DFT results

Task: estimate the r2SCAN ΔSCF on r2SCAN+rVV10 geometries result for a C atom (in C9H17N2O3Zr; bonded to H, 2 C and Zr; C-C 1.38 to 1.42 Å, C-Zr 2.53 Å) of the adsorbed product of the step O-Zr(C5H5)(NMe2)2* + O3 → O-Zr(NMe2)2(C5H5O3)* (earlier: ZrCp(NMe2)3 binds at O-H and loses NMe2 as HNMe2) on silanol-terminated SiO2 (α-cristobalite, (101) face) with 4.9 single ≡Si–OH sites per nm² (coverage 0.61 per nm²) (remark: not checked against measurements; the product may have lower forms; less sure, as electrons probably drifted into a level that the hole pulls down).
Answer: core-level C 1s binding-energy shift (relative to C bonded to H, 2 C and Zr in gaseous ZrCp(NMe2)3) 1.20 eV and final-state (screening) part of the C 1s shift (relative to C bonded to H, 2 C and Zr in gaseous ZrCp(NMe2)3) -0.48 eV

Q: What does optB88-vdW//rev-vdW-DF2 give for (CH3)2NNH2(ads) → CH3N(CH3)NH(ads) + H(ads) on the Pt(111) surface (remark: not checked against measurements)?
A: The reaction energy (each species adsorbed separately) is 0.12 eV.

Task: estimate the r2SCAN+rVV10 result for an O atom (bonded to C, and to 2 Hf of the surface) of intact adsorbed CoCp(CO)2 on bare monoclinic HfO2(001) (coverage 0.95 per nm²) (remark: the surface is metastable, as it has a lower form; a bond of the surface opens).
Answer: bond length O-C 1.31 Å, bond length O-Hf (to the surface) 2.23 Å and height above the adsorbate-free surface's top heavy atom 0.3 Å

Task: estimate the LAK on r2SCAN geometries result for an O atom (bonded to 2 In and 1 Ga at 1.85 to 2.15 Å) in a-InGaZnO (In:Ga:Zn = 2:1:3) (defect-free, quenched sample 3) (remark: such values missed their lab check; a learned potential made the glass).
Answer: quadrupole coupling C_Q of ¹⁷O 3.82 MHz

Task: estimate the HSE06-D3(BJ)//r2SCAN+rVV10 result for the reaction GaCl3(g) + NH2* → NH(GaCl2)* + HCl(g) (exchange with a surface group; the two bonds swap partners) at a surface Ga atom on otherwise clean (10-10)-oriented GaN surface (a neighbouring N bears H, 1.32 nm² cell) (remark: not checked against measurements).
Answer: adsorption energy before reaction (negative if bound) -3.02 eV

Task: estimate the r2SCAN+rVV10 result for the reaction Si-H + HBr → Si-Br + H2 of one molecule with one Si-H bond in amorphous Si:H at 10 at.% H concentration (cell composition H12Si108) (at one 1.5 Å bond picked as typical, with the attacked Si bonded to H at 1.50, Si at 2.33, Si at 2.35 and Si at 2.48 Å, and the leaving H to 1 Si, before the molecule comes) (remark: a learned potential made the glass).
Answer: Bader charge of the attacked Si 0.65 e and Bader charge of the leaving H -0.62 e

Task: estimate the transition-state theory on RPBE//r2SCAN+rVV10 result for the reaction PH2* → PH* + H* (decomposition of an adsorbed fragment; the group's H moves to a surface Al atom that is two bonds from its site, and its P atom bonds to a surface As atom that is three or more bonds from its site) at two bonded surface atoms (Al-PH2 and As-H) on AlAs(110) slab, otherwise clean (1.36 nm² cell) (remark: r2SCAN+rVV10 missed its lab check on barriers; a lower path may exist).
Answer: log10 of the rate constant of crossing the barrier in s⁻¹ (400 °C) -0.2, log10 of the rate constant of crossing the barrier in s⁻¹ (550 °C) 2.0 and log10 of the rate constant of crossing the barrier in s⁻¹ (700 °C) 3.6

Q: What does HSE give for Al on Si's site next to N on O's site in ZrSiO4 [I41/amd] (charge +3, spin 1/2, about C1 symmetry, nucleus: N with 1 O at 1.16 Å, part of the defect and with the most spin)?
A: The principal ¹⁴N hyperfine value (smallest in size) is -19.5 MHz, the principal ¹⁴N hyperfine value (middle in size) is -23.9 MHz, the principal ¹⁴N hyperfine value (largest in size) is 104 MHz and the core-polarization part of the isotropic ¹⁴N hyperfine coupling is -42.7 MHz.

Q: What does B3LYP-D4/C-PCM with no outer waters give for the [Au(C2H4NO2)(OH)]⁻ anion in water (linear, singlet, ligand bound by 1 amine N; ligand, in any protonation state: glycinate)?
A: The highest harmonic wavenumber is 3787 cm-1.

Task: estimate the r2SCAN+rVV10 result for tetragonal (P4mm) KNbO3(001) sandwiched between short-circuited Ag(001) electrodes (17 cation planes thick, ending in NbO2, fcc Ag strained to fit the film, started as one domain, polarity named as it started, planes counted from the interface that the polarization points away from) (remark: not checked against measurements; the film split into two opposed domains, so its polarization and field are only means).
Answer: mean cation Bader charge in cation plane 7 2.82 e, mean cation Bader charge in cation plane 8 0.83 e, mean cation Bader charge in cation plane 9 2.80 e, mean cation Bader charge in cation plane 10 0.83 e, mean cation Bader charge in cation plane 11 2.80 e and mean cation Bader charge in cation plane 12 0.83 e

Q: What does LC-ωPBE-D3(BJ)/SMD//B3LYP-D4 with no outer waters give for the aqueous conversion of [Bi(NH2OH)(OH)(H2O)6]²⁺ (distorted dodecahedral, singlet, ligand bound by 1 amine N, protonated at O on N) to [Bi(NH2OH)(OH)(H2O)4]²⁺ (octahedral, singlet, ligand bound by 1 O on N, protonated at amine N) (balanced by liquid water; ligand, in any protonation state: hydroxylamine) (remark: not checked against measurements)?
A: The standard Gibbs energy change at 25 °C is -26.7 kJ/mol.

Q: What does r2SCAN with semicore states give for a Ga atom (bonded to 4 O at 1.80 to 1.89 Å) in a-InGaZnO (In:Ga:Zn = 1:3:6) (defect-free, quenched sample 7) (remark: such values missed their lab check; a learned potential made the glass)?
A: The quadrupole coupling C_Q of ⁷¹Ga is 19.9 MHz.

Task: estimate the r2SCAN with HSE06 band edges result for a cobalt interstitial in ordered In0.25Al0.75P [P-43m, No. 215] (an ordered alloy, in the growth that favours it most, with chemical potentials relative to the elements of -0.33 eV for Co) (remark: a lower state may be missing; not checked against measurements).
Answer: formation energy with Fermi level at valence band top (charge +2) 0.25 eV, formation energy with Fermi level at valence band top (charge +1) 0.66 eV, formation energy with Fermi level at valence band top (charge 0) 2.27 eV, formation energy with Fermi level at valence band top (charge -1) 4.40 eV and formation energy with Fermi level in mid gap 1.86 eV

Q: What does RPBE on r2SCAN geometries give for Cd in solid solution in WSi2 [I4/mmm, No. 139] (rich limits set by the pure elements or spontaneous vacancies, ignoring other compounds) (remark: the same calculation in r2SCAN missed its lab check; may not be converged with the cell's size; this route is in doubt)?
A: The equilibrium activation energy of diffusion by Si vacancies, from its most stable site (W-rich) is 2.12 eV and the equilibrium activation energy of diffusion by Si vacancies, from its most stable site (Si-rich) is 2.58 eV.

Task: estimate the RPBE//rev-vdW-DF2 result for Ru(C6H6)(chd) adsorbed on Ru(10-15) precovered with 5.9 CO per nm² (1.69 nm² cell, chd: 1,3-cyclohexadiene) (remark: the same calculation in rev-vdW-DF2 missed its lab check on clean surfaces; an adsorbate's ring lies on the surface, and has nearly left its metal).
Answer: adsorption energy (negative if bound) -0.06 eV

Q: What does ωB97M-V//r2SCAN+rVV10 give for SiMe3Cl adsorbed on bare 4H-SiC(11-20) (coverage 0.93 per nm², intact) (remark: the same calculation in r2SCAN+rVV10 missed its lab check; at best metastable, as a reacted form is lower in r2SCAN+rVV10)?
A: The adsorption energy (negative if bound) is -1.00 eV.

Q: What does r2SCAN+rVV10 give for polar orthorhombic Hf0.25Zr0.75O2 (space group 29) with cation-site Ga at 6.25% and compensating O vacancies on 1.56% of the O sublattice (stress-free, one quasi-random Zr23Hf7Ga2O63 cell, uniform polarization reversal with the polar and spacer layers swapping roles) (remark: this method missed its lab check; real films switch at far lower fields)?
A: The intrinsic coercive field from the path's steepest slope (forward) is 6.3 MV/cm and the intrinsic coercive field from the path's steepest slope (backward) is 4.6 MV/cm.

Q: What does HISS give for a near-interface Ga dangling bond (three N neighbours) with an extra Br, Si3N4 on polar-face GaN (0.6 Å into the GaN from interface 1, the Ga face, (0001), of GaN against Si3N4) (remark: one site in one model; the defect moves or rebonds away from this site; the site was built around H, so may be tight; a lower structure may be missing; the passivant also bonds to other atoms; not checked against measurements)?
A: The binding energy (positive if bound) relative to a free Br atom (Fermi level at the CBM of GaN) is 0.85 eV.

Task: estimate the r²SCAN result for interstitial O near the interface of monoclinic HfO2(001) on amorphous SiO2 (0.3 Å into the monoclinic HfO2 from interface 2, bonded to 2 O at charge +2, bonded to 2 Hf + 1 Si at charge -2) (remark: one site in one model; shallow levels aren't counted; the defect moves or rebonds away from this site; its depth differs with its charge).
Answer: stable charge with the Fermi level at the VBM of monoclinic HfO2 1 e and stable charge with the Fermi level at the CBM of monoclinic HfO2 -2 e

Task: estimate the r²SCAN result for an O atom (bonded to 3 Ga; to 2 Ga and 1 Zn without the defect; 3.98 Å from the defect) at an O vacancy (charge 0; the missing O was bonded to 2 Ga and 1 Zn; nearest metals Ga at 1.4 Å, Ga at 1.6 Å, Zn at 2.4 Å, Ga at 3.1 Å and Ga at 3.3 Å) in amorphous gallium zinc oxide with an atomic Ga:Zn ratio of 2:1 (remark: not checked against measurements; a learned potential made the glass; with the core hole its sign may differ).
Answer: initial-state O 1s binding-energy shift (relative to its element's mean in the defect-free film) 0.45 eV and initial-state O 1s binding-energy shift (relative to the same atom without the defect) -0.43 eV

Task: estimate the RPBE//rev-vdW-DF2 result for Cl transfer to the surface (TaCl5* → TaCl4* + Cl*) on the Al-terminated Al3Ta(110) slab with a preadsorbed I layer of 4.3 atoms nm⁻² (1.4 nm² cell) (remark: it binds differently on the clean surface; the top lies below the separated reactants or products).
Answer: energy of the transition state less that on the clean surface, both relative to the gas 1.69 eV

Q: What does harmonic transition-state theory on RPBE//rev-vdW-DF2 give for the elementary step *SiHCH2CHCH2 → *SiCH2CHCH2 + *H on the Ni/Si-terminated (010) facet of NiSi in the cell setting with b < a < c?
A: The log10 of the forward rate constant in s⁻¹ (200 °C) is 7.1, the log10 of the forward rate constant in s⁻¹ (300 °C) is 8.2, the log10 of the forward rate constant in s⁻¹ (400 °C) is 8.9 and the log10 of the backward rate constant in s⁻¹ (300 °C, per site at unit coverages) is 8.6.

Q: What does ωB97X-D3(BJ) give for the product complex of the gas-phase abstraction Ni(tmeda)Cl2 + Cl → Ni(CH3N(CH3)CH2CHN(CH3)CH3)Cl2 + HCl (doublet; tmeda: tetramethylethylenediamine) (remark: spin-contaminated)?
A: The C-H distance (bond that the reaction breaks) is 3.32 Å, the C-H Mayer bond order (bond that the reaction breaks) is 0.00, the Cl-H distance (bond that the reaction forms) is 1.32 Å and the Cl-H Mayer bond order (bond that the reaction forms) is 0.86.

Q: What does PBEsol on HSE06 geometries give for yttrium on the zirconium site paired with fluorine on the oxygen site in monoclinic ZrO2 (charge -1, spin 1/2, on the O site with 3 Zr at a mean 2.09 Å, about C1 symmetry, nucleus: Zr with 7 O at 2.06 to 2.25 Å, 3.4 Å from the atom with the most spin)?
A: The net spin on the atom (in its Voronoi cell) is 0.044 electrons.

Q: What does PBEsol on HSE06 geometries give for lanthanum on the aluminum site paired with germanium on the aluminum site in alpha-Al2O3 (charge 0, spin 1/2, about C1 symmetry, nucleus: O with 3 Al at 1.82 to 1.97 Å and 1 Ge at 1.96 Å, 1.96 Å from the atom with the most spin) (remark: this charge is never the stable one)?
A: The isotropic ¹⁷O hyperfine coupling a is -103 MHz, the axial ¹⁷O hyperfine coupling b (A∥ = a + 2b) is -17.9 MHz, the quadrupole coupling eQVzz/h of ¹⁷O is 2.42 MHz and the net spin on the atom (in its Voronoi cell) is 0.112 electrons.

Q: What does PBEsol on HSE06 geometries give for a vacancy on the oxygen sublattice paired with lithium on the gallium site in β-Ga2O3 (charge +1, spin 1/2, on the Ga site with 4 O at a mean 1.84 Å and the O site with 3 Ga at a mean 1.91 Å, about C1 symmetry, nucleus: Ga with 4 O at 1.83 to 1.89 Å, 1.89 Å from the atom with the most spin) (remark: the isotropic part lacks core polarization)?
A: The isotropic ⁶⁹Ga hyperfine coupling a is -65.8 MHz and the axial ⁶⁹Ga hyperfine coupling b (A∥ = a + 2b) is 1.44 MHz.

Q: What does r2SCAN+rVV10//rev-vdW-DF2 give for SiHCl3* dissociation to SiHCl2* + Cl* on the (111) face of Si-terminated NiSi2 carrying 5.2 CH2CHCH2 per nm² (1.15 nm² cell) (remark: the same calculation in rev-vdW-DF2 missed its lab check on clean surfaces' barriers; the surface itself rearranges; the layer has a lower arrangement that the search missed; the search may have missed a lower arrangement of the layer; the barrier may be too low, as DFT didn't follow the whole path)?
A: The activation barrier from the adsorbed reactant is 2.49 eV and the reverse activation barrier from the separately adsorbed products is 2.45 eV.

Task: estimate the r²SCAN result for an H atom (of a hydroxyl; nearest O at 1.007 and 1.56 Å; its O has Ga at 1.89 Å (which has 4 O), Zn at 2.02 Å (4 O), Zn at 2.20 Å (5 O)) at interstitial H (charge +1; as a hydroxyl; nearest metals Ga at 2.4 Å, Zn at 2.5 Å, Zn at 2.5 Å, Ga at 2.6 Å and Ga at 2.8 Å) in amorphous gallium zinc oxide with an atomic Ga:Zn ratio of 5:1 (remark: such values missed their lab check, which had only other elements; a learned potential made the glass).
Answer: quadrupole coupling C_Q of ²H 0.172 MHz and field-gradient asymmetry η 0.04

Task: estimate the LAK on r2SCAN geometries result for an O atom (bonded to 2 In and 2 Zn; 3.38 Å from the defect) at an O vacancy holding one H (charge +1; as H on metal; the missing O was bonded to 3 Zn; nearest metals Zn at 1.7 Å, Zn at 1.8 Å, Zn at 2.7 Å, Zn at 2.9 Å and Zn at 3.2 Å) in amorphous indium zinc oxide with an atomic In:Zn ratio of 1:2 (remark: such values missed their lab check; a learned potential made the glass).
Answer: quadrupole coupling C_Q of ¹⁷O -2.37 MHz

Q: What does HSE06 on r2SCAN geometries give for an In atom (neighbours O at 2.08, 2.10, 2.12 and 2.15 Å; H at 1.98 Å; nearest metal Zn at 2.82 Å; 1.98 Å from the defect) at an O vacancy holding one H (charge +1; as H on metal; the missing O was bonded to 2 In, 1 Ga and 1 Zn; nearest metals In at 2.0 Å, In at 2.1 Å, Ga at 2.7 Å, Zn at 2.9 Å and Zn at 3.0 Å) in a-InGaZnO (In:Ga:Zn = 3:2:1) (remark: such values missed their lab check, which had only other elements; a learned potential made the glass)?
A: The quadrupole coupling C_Q of ¹¹⁵In is -162 MHz and the field-gradient asymmetry η is 0.56.

Q: What does optB86b-vdW on r2SCAN geometries give for potassium diffusing by the vacancy mechanism in PtAl2 [Fm-3m, No. 225] (on Al's site, paired with a vacancy of Al) (remark: the same calculation in r2SCAN missed its lab check)?
A: The activation energy of diffusion at a fixed vacancy concentration is 0.22 eV.

Q: What does harmonic transition-state theory on optB88-vdW//rev-vdW-DF2 give for the reaction Mo(CH2CHCH2)Cp(CO)2* → Mo(cyclo[CCHCHCHCH])(CH2CHCH2)(CO)2* + H* on Mo(110) precovered with 9.1 NH per nm² (1.75 nm² cell) (remark: the same calculation in rev-vdW-DF2 missed its lab check on clean surfaces' barriers; the layer has a lower arrangement that the search missed; the barrier may be too high, as the path starts above the reactants' lowest state; the layer rearranges into a higher form than its reference, and a lower one may exist; may be too fast, as any rise to the separated fragments isn't counted)?
A: The log10 of the forward rate constant in s⁻¹ (200 °C) is -12.4, the log10 of the forward rate constant in s⁻¹ (300 °C) is -7.9, the log10 of the forward rate constant in s⁻¹ (400 °C) is -4.7 and the log10 of the reaction probability per collision from the gas (300 °C, if the layer doesn't block it) is -5.0.